{"formula": "Zn4SeS3", "sg": "P-43m", "case": "C on Zn's site, an ordered alloy", "xc": "r2SCAN", "C site-projected magnetic moment inside the PAW augmentation sphere, defect charge -1 [μ_B]": 0.14}
{"formula": "YAG (Y3Al5O12)", "sg": "Ia-3d", "case": "C on Y's site", "xc": "r2SCAN", "remark": "this charge state isn't settled", "C site-projected magnetic moment inside the PAW augmentation sphere, defect charge 0 [μ_B]": 0.46}